Calculated properties

[r2SCAN+rVV10] Ag2 Hg1 Se3 Si1 Te1 (space group P1, triclinic): shear modulus = 13 GPa, Young's modulus = 36 GPa
[r²SCAN] Sc3C (space group R-3m): shear modulus = 33 GPa, Young's modulus = 87 GPa
[r2SCAN+rVV10] In31RuTe16Se32 (space group Cm): shear modulus = 11 GPa, Young's modulus = 28 GPa
[r²SCAN] Cu8In4Al4PTe15 (space group P1): shear modulus = 22 GPa, Young's modulus = 59 GPa